Task: estimate the HSE06 hybrid DFT result for C1 Lu1 Os2 Si1 (space group Cmcm).
Answer: calculated energy band gap 0.0 eV

Task: estimate the r2SCAN meta-GGA result for Ti2ZnBi (space group I4/mmm).
Answer: calculated energy band gap 0.0 eV

Task: estimate the r2SCAN+rVV10 result for KNiVS4 (space group P42/mnm).
Answer: calculated energy band gap 1.1 eV

Q: What does HSE06 hybrid DFT give for Al2 Te4 Zr1 (space group R3m)?
A: The calculated energy band gap is 0.0 eV.

Task: estimate the r2SCAN meta-GGA result for C3 Mo1 Re1 Rh2 Ti2 (space group R3m).
Answer: calculated energy band gap 0.0 eV

Q: What does HSEsol give for Hg1 Sc16 Se32 Sr7 (space group P1)?
A: The calculated energy band gap is 1.8 eV.

Q: What does HSE06 hybrid DFT give for Al4 As4 Mg1 Te2 Zn1 (space group Pmn21)?
A: The calculated energy band gap is 2.3 eV.

Task: estimate the HSE06 hybrid DFT result for Ca1 In1 Li1 Pt1 (space group F-43m).
Answer: calculated energy band gap 0.0 eV

Task: estimate the HSE06+D3 result for Si2H2S3 (space group Pnma).
Answer: calculated energy band gap 4.5 eV

Q: What does r2SCAN meta-GGA give for C2 Hf3 S1 (space group P63/mmc)?
A: The calculated energy band gap is 0.0 eV.

Q: What does HSE06 hybrid DFT give for Br1 Cl1 Cs2 F4 Te1 (space group P-1)?
A: The calculated energy band gap is 4.8 eV.

Q: What does HSE06 hybrid DFT give for Hg1 O36 Pb12 Zr11 (space group P1)?
A: The calculated energy band gap is 1.4 eV.

Q: What does r2SCAN meta-GGA give for Nb3IrB4 (space group Pmmm)?
A: The calculated energy band gap is 0.0 eV.

Q: What does HSE06 hybrid DFT give for PtZrSbS4Br3 (space group P-1)?
A: The calculated energy band gap is 1.9 eV.

Task: estimate the HSE06 hybrid DFT result for B6 O17 Si4 (space group C2).
Answer: calculated energy band gap 7.2 eV

Task: estimate the HSE06 hybrid DFT result for Ac8 Al7 Ba2 Cs1 O34 Ta2 Ti2 (space group P4/mmm).
Answer: calculated energy band gap 3.4 eV